Calculated properties

Calculations on substitutional Au on the Ge site in argutite (GeO2) (net spin 1 μB at charge 0 and 2 μB at charge -1) with HSE06 yield a transition level above valence band (0/-1) of 2.67 eV and a transition level below conduction band (0/-1) of 1.10 eV.
With r²SCAN molecular dynamics, we obtain for one impact of a neutral 25 eV Cl atom on Si3N4 (amorphous, rearranged, with NH2 and NH) (incident along the normal, on a line that passes 1.12 Å from N 4.2 Å below the top and 0.41 Å from Si 5.2 Å below the top, slab at 0 K, depths below the host's highest atom, negative above it) (remark: one trajectory, not a mean; a learned potential made the glass) a gain in potential energy (at 524.3 fs) of 4.32 eV.
With ωB97M-V/SMD//B3LYP-D4, we obtain for the aqueous cleavage of the Si-N bond of Si(OPO(OH)2)(OH)2-NHSiH3 (a cluster model of nitride in phosphoric acid) by HF with H3O⁺ (3 further explicit waters, etchant at 1 mol/L, its parts already together, associative path) (remark: this method missed its lab check) a Gibbs energy of the reactant complex relative to the separated reactants (25 °C) of -2.7 kJ/mol.
With r²SCAN, we obtain for an O atom (bonded to 1 In and 2 Ga; 2.71 Å from the defect) at an O vacancy with one H 2.7 Å away (charge -1; as H on metal; the missing O was bonded to 1 In, 1 Ga and 1 Zn; the metals nearest to the vacant site are Zn at 1.8 Å, In at 1.8 Å, In at 2.8 Å, In at 2.9 Å and Ga at 3.1 Å) in non-crystalline In–Ga–Zn oxide with [In]:[Ga]:[Zn] = 4:2:3 (remark: not checked against measurements; a learned potential made the glass; metals trap two of the electrons, and in HSE06 such forms are almost never as stable as charge +1; without the cell's charged background, about 0.2 eV higher per unit of positive charge; with the core hole its sign may differ) an initial-state O 1s binding-energy shift (relative to its element's mean in the defect-free film) of -0.23 eV and an initial-state O 1s binding-energy shift (relative to the same atom without the defect) of -0.33 eV.
With RPBE, we obtain for Sn diffusion along the coincidence interface between Rh (111) and the O-terminated (0001) face of α-quartz SiO2 (matched at 13:4 surface cells, rotated by 13.9°, SiO2 strained by -1.5% and -1.5%) (remark: the same calculation in r2SCAN missed its lab check; an idealized interface; metastable, as the host can rebuild around the defect; may depend on the cell's width) a migration barrier of the Sn interstitial or interstitialcy (along [-101]) of 2.80 eV and a migration barrier of the Sn interstitial or interstitialcy (along [1-21]) of 2.80 eV.
With PBEsol on r²SCAN geometries, we obtain for vacancy-assisted In migration in RhSi (#62) (on Si's site, paired with a vacancy of Si, axes b < a < c) (remark: not checked against measurements) a solute-vacancy binding energy (positive if they attract) of 0.36 eV.
Calculations on a single Ag adatom at a triangular-microfacet step edge (B step) on the (0001) face of Hf with transition-state theory on PBEsol (remark: the same calculation in r2SCAN+rVV10 missed its lab check on barriers; the prefactor is assumed, and may be tenfold off) yield a rate per path of descending the step by exchange (25 °C) of 5.2 s⁻¹, a rate per path of descending the step by exchange (100 °C) of 1000 s⁻¹, a rate per path of descending the step by exchange (250 °C) of 420000 s⁻¹ and a rate per path of descending the step by exchange (400 °C) of 1.2e+07 s⁻¹.
With HSE06, we obtain for a substitutional Mn atom in cubic diamond (C) (charge +1, spin 1, about C3v symmetry, nucleus: C with 4 C at 1.51 to 1.55 Å, 2.56 Å from the atom with the most spin, mean of 12 alike) a principal ¹³C hyperfine value (smallest in size) of 9.17 MHz, a principal ¹³C hyperfine value (middle in size) of 9.19 MHz, a principal ¹³C hyperfine value (largest in size) of 14.3 MHz and a core-polarization part of the isotropic ¹³C hyperfine coupling of -0.69 MHz.
With LC-ωPBE-D3(BJ)/SMD//B3LYP-D4, we obtain for the wet-etch step in which aqueous F⁻ breaks the Ga-N bond of the GaN cluster model Ga(NH2)2(NH3)-NHGa(NH2)2(NH3) (3 further explicit waters, etchant at 1 mol/L, a path on which the metal first binds the new group) (remark: this method missed its lab check; the change with temperature is unreliable; the metal has fewer neighbors than in many solids, so may react far more easily than its film; the metal may hold too few waters; ωB97M-V's barriers on metals are below measured ones; forms with a further bridge, which can be much lower, were left out) a log10 of the Eyring rate per bond in s⁻¹ (80 °C, 1 mol/L of etchant) of 3.9.
With r²SCAN+rVV10, we obtain for a single aluminum atom on the (110) face of iridium (remark: this method missed its lab check on barriers; the program warned about an electronic state; the slab's magnetism may be an artefact) a hopping diffusion barrier in the easiest direction of 0.310 eV, a hopping diffusion barrier in the second easiest direction of 1.336 eV and a barrier for exchange with a surface atom of 0.949 eV.
Calculations on the etch step (*O)SiF3 + HCOOH(g) → *OH + SiF3(OCHO)(g) (HCOOH breaking the last Si-O back bond; once the site has reacted with 2 HF) on α-cristobalite SiO2(101) surface with 4.9 single silanols/nm² (1.63 nm² cell) with r²SCAN+rVV10 yield a change in the cell's outward dipole (after the step, with any gaseous product gone, from the surface before the step) of 0.26 e Å.
Calculations on an O atom (bonded to 3 Ga; to 2 Ga and 1 Zn without the defect; 3.62 Å from the defect) at an O vacancy (charge +2; the missing O was bonded to 2 Ga and 1 Zn; nearest metals Zn at 1.7 Å, Ga at 2.2 Å, Ga at 2.6 Å, Ga at 3.1 Å and Zn at 3.1 Å) in amorphous ternary oxide containing gallium and zinc in a mole ratio of 2 to 1 with r²SCAN (remark: such values missed their lab check; a learned potential made the glass; includes a lasting rearrangement of the glass) yield a quadrupole coupling C_Q of ¹⁷O of 5.58 MHz and a field-gradient asymmetry η of 0.22.
With r²SCAN, we obtain for interstitial Au in HfZrO4 (Cmmm) a distance from the Au atom to its nearest neighbour, O (charge +5) of 1.98 Å and a distance from the Au atom to its nearest neighbour, O (charge -1) of 2.37 Å.
With RPBE//rev-vdW-DF2, we obtain for the reaction 1/3 [CuCl]3(g) + 1/2 SiH4(g) → Cu(s) + 1/2 SiCl2(g) + H2(g) (remark: this method missed its lab check, putting depositions too far uphill) an electronic reaction energy of -0.05 eV, a reaction free energy with each gas at 1 bar (200 °C) of -0.45 eV, a reaction free energy with each gas at 1 bar (300 °C) of -0.52 eV and a reaction free energy with each gas at 1 bar (400 °C) of -0.60 eV.
With PBEsol, we obtain for Cu/Al(111) (single adatom, 3% biaxial compression) (remark: not checked against measurements) a hopping diffusion barrier in the easiest direction of 0.024 eV and a barrier for exchange with a surface atom of 0.512 eV.
Calculations on vacancy-assisted K migration in TiB2 (#191) (on Ti's site, paired with a vacancy of Ti) with RPBE on r²SCAN geometries (remark: not checked against measurements; activation energies built on it missed their lab check) yield a migration barrier (within the (001) plane) of 5.00 eV, a upper bound on the migration barrier (in all three dimensions) of 8.20 eV and a top of the highest hop in which the guest moves (above the lowest guest-vacancy pair) of 1.40 eV.
Calculations on the product complex for the gas-phase abstraction reaction Ga(CH3)3 + NH2 → Ga(CH2)(CH3)2 + NH3 (doublet) with r²SCAN-D4//ωB97X-D3(BJ) (remark: not checked against measurements) yield an enthalpy at 298 K relative to the separated reactants of -101.9 kJ/mol.
Calculations on substitutional Ag on the Al site in ordered In0.75Al0.25As (#215) (an ordered alloy) with r²SCAN+rVV10 (remark: the spin is unsure) yield a unpaired electrons (charge -1) of 1, a unpaired electrons (charge -2) of 0.0 and a local moment on the Ag atom (charge -1, in its PAW sphere) of 0.12 μB.
With r²SCAN, we obtain for a Zn atom (neighbours O at 1.87, 1.94 and 1.96 Å; nearest metal Zn at 2.85 Å; 2.32 Å from the defect) at interstitial H (charge +1; as a hydroxyl; nearest metals Zn at 2.3 Å, Zn at 2.3 Å, Ga at 2.4 Å, Zn at 2.5 Å and Ga at 3.0 Å) in amorphous Ga-Zn oxide (Ga:Zn = 1:1) (remark: such values missed their lab check; a learned potential made the glass) a quadrupole coupling C_Q of ⁶⁷Zn of 50.0 MHz and a field-gradient asymmetry η of 0.56.
Calculations on an In atom (with a share of the trapped electrons; neighbours O at 2.16, 2.21, 2.22, 2.30 and 2.38 Å; nearest metal Ga at 2.72 Å; 2.41 Å from the defect) at an O vacancy (charge 0; the missing O was bonded to 2 In and 1 Ga; nearest metals Ga at 1.5 Å, In at 2.4 Å, In at 2.5 Å, Zn at 2.9 Å and Ga at 2.9 Å) in non-crystalline In–Ga–Zn oxide with [In]:[Ga]:[Zn] = 2:3:1 with r²SCAN (remark: not checked against measurements; a learned potential made the glass; with the core hole its sign may differ) yield an initial-state In 1s binding-energy shift (relative to its element's mean in the defect-free film) of -0.18 eV and an initial-state In 1s binding-energy shift (relative to the same atom without the defect) of 0.05 eV.
With RPBE on r²SCAN geometries, we obtain for vacancy-assisted Fe migration in TaC (#225) (on Ta's site, paired with a vacancy of Ta) (remark: not checked against measurements) a solute-vacancy binding energy (positive if they attract) of -0.09 eV.
With r²SCAN, we obtain for F migration by the interstitial mechanism in Ta2C (P-3m1) (at the highest saddle for diffusion in three dimensions, F next to 4 Ta and 1 C, host C displaced off the lattice sites) (remark: rough, from a coarse k-mesh) a relaxation volume of 13.1 Å³.
With RPBE//r²SCAN+rVV10, we obtain for the etch step PF3(g) → F (on 1 Al) + PF2 (on 2 Al and 1 O) (PF3 breaking its P-F bond) on clean α-Al2O3(1-102) surface (1.22 nm² cell) (remark: not checked against measurements; the path starts from an adduct; the saddle covers only a later part of the step; the saddle covers only part of the step) a reverse barrier of 0.05 eV.
With r²SCAN+rVV10, we obtain for antipolar orthorhombic (Pbca) Hf0.25Zr0.75O2 with Si on 3.12% of the cation sites (stress-free, one quasi-random Zr24Hf7SiO64 cell) (remark: not checked against measurements) an energy relative to the polar Pca21 phase of -1.2 meV per formula unit.
Calculations on cleavage of Si2H6* to 2 SiH3* on Si-terminated tetragonal MoSi2(112) at 5.6 nm⁻² I precoverage (1.24 nm² cell) with r²SCAN+rVV10//rev-vdW-DF2 (remark: the same calculation in rev-vdW-DF2 missed its lab check on clean surfaces' barriers; the surface itself rearranges; the barrier may be far too high, as the path may not begin at the reactant's lowest pose; the layer rearranges into a higher form than its reference, and a lower one may exist; the search may have missed a lower arrangement of the layer) yield an activation barrier from the adsorbed reactant of 1.82 eV and a reverse activation barrier from the separately adsorbed products of 1.85 eV.
With binary-encounter-Bethe (BEB) theory on G0W0 levels//ωB97X-D3(BJ), we obtain for gaseous ZrF4(OH2) (name: aquatetrafluorozirconium) (remark: not checked against measurements) a total electron-impact ionization cross section at 200 eV of 9.95 Å², a total electron-impact ionization cross section at 500 eV of 6.53 Å² and a total electron-impact ionization cross section at 1000 eV of 4.14 Å².
With r²SCAN, we obtain for an O atom (bonded to 2 In and 2 Zn; to 1 In and 2 Zn without the defect; 2.81 Å from the defect) at an O vacancy (charge +2; the missing O was bonded to 1 In and 3 Zn; nearest metals Zn at 2.3 Å, In at 2.4 Å, Zn at 2.8 Å, Zn at 2.9 Å and Zn at 3.0 Å) in amorphous ternary oxide containing indium and zinc in a mole ratio of 1 to 2 (remark: such values missed their lab check; a learned potential made the glass) a quadrupole coupling C_Q of ¹⁷O of -1.70 MHz and a field-gradient asymmetry η of 0.55.
Calculations on O/θ-CuAl2(101) (Al/Cu-terminated), atomic adlayer (1.41 nm² cell) with rev-vdW-DF2 (remark: the surface itself rearranges; at best metastable in rev-vdW-DF2; may be far too high, as forms that rebuild the surface were set aside; the thin slab's top layer has slid) yield a work function (14.9 per nm²) of 4.74 eV and a mean Bader charge per adsorbate (14.9 per nm²) of -1.67 e.
With HSE06 on r²SCAN geometries, we obtain for a Ga atom (bonded to 4 O at 1.80 to 1.92 Å) in amorphous ternary oxide containing indium and gallium in a mole ratio of 2 to 1 (defect-free, quenched sample 7) (remark: such values missed their lab check; a learned potential made the glass) a quadrupole coupling C_Q of ⁷¹Ga of -14.7 MHz.
Calculations on the reaction Zn(C2H5)2* → Zn(C2H5)* + C2H5* on Mo(110) precovered with 2.3 acac per nm² (1.75 nm² cell, acac: acetylacetonate) with RPBE//rev-vdW-DF2 (remark: the layer has a lower arrangement that the search missed) yield an energy of the transition state relative to the gas-phase reactant of 0.85 eV.
With rev-vdW-DF2//r²SCAN+rVV10, we obtain for octafluorocyclobutane adsorbed on bare AlN(10-10) (coverage 1.08 per nm², intact) (remark: not checked against measurements) an adsorption energy (negative if bound) of -0.44 eV.
With PBEsol, we obtain for Si on Al's site in AlSb (F-43m) (charge -1, Si relaxed off the site, like an interstitial beside a vacancy) (remark: from a small supercell, whose images affect the defect strongly) a distance from Si to Sb (the 4th nearest Sb among the neighbors of Si and of its starting site) of 4.03 Å and a stretching force constant between Si and Sb (the 4th nearest Sb among the neighbors of Si and of its starting site) of 0.2 eV/Å².